- Ca₃Rh₂Ge₄ [C2/m, #12]: r2SCAN 4d-projected electron count per Rh site in the occupied bands 8.5, occupied Rh 4d band center relative to the Fermi level -2.82 eV, 4s-projected electron count per Ge site in the occupied bands 1.6, occupied Ge 4s band center relative to the Fermi level -8.70 eV, 4p-projected electron count per Ge site in the occupied bands 3.2, occupied Ge 4p band center relative to the Fermi level -2.84 eV
- Sr6AuSn2 [P21/c]: r2SCAN ΔHf -0.59 eV per atom
- Zr4Ni [P-1]: r2SCAN 4d-projected electron count per Zr site in the occupied bands 3.1, occupied Zr 4d band center relative to the Fermi level -1.52 eV, 3d-projected electron count per Ni site in the occupied bands 8.8, occupied Ni 3d band center relative to the Fermi level -2.33 eV
- Ba₃Cd₂As₄ [C2/m, #12]: r2SCAN+rVV10 cadmium electric field gradient (Vzz) -4.12 ×10²¹ V/m², EFG asymmetry parameter η at the Cd site 0.80